Compound & Symmetry & Method & Calculated band gap including spin-orbit coupling [eV] \\
\hline
ZrPdSb$_2$ & P4/nmm, #129 & HSE & 0.00 \\
CoIr3Ga4 & I4/mmm & r²SCAN & 0.00 \\
Pd$_6$Ag$_5$Bi & Cmmm, #65 & r²SCAN & 0.00 \\
HfZr$_2$Zn & P4/mmm, #123 & r²SCAN & 0.00 \\
Na6CdSn2 & C2/m & HSE & 0.00 \\
MgHf$_2$CoIr$_2$Al$_2$ & P$\bar{4}$m2, #115 & r²SCAN & 0.00 \\
Ta$_2$Co$_2$Rh & P4/mbm, #127 & r²SCAN & 0.00 \\
Cu$_3$AuZn$_4$ & P4/mmm, #123 & r²SCAN & 0.00 \\
Ba$_2$SbS$_3$ & Immm, #71 & r2SCAN+rVV10 & 0.00 \\
Rb₂SrInSb₂ & Ibam, No. 72 & r2SCAN+rVV10 & 0.00 \\
LaNiPdSn$_2$ & P4/nmm, #129 & r²SCAN & 0.00 \\
TaMn$_2$Pd$_9$ & P4/mmm, #123 & r²SCAN & 0.00 \\
Ti$_4$SnBiN$_2$ & P$\bar{6}$m2, #187 & r²SCAN & 0.00 \\
Au$_4$Zn & I4/m, #87 & r²SCAN & 0.00 \\
BaTe$_5$ & Cmmm, #65 & HSE & 0.00 \\
Ba4Bi3CuO12 & I4/mmm & r2SCAN+U & 0.00 \\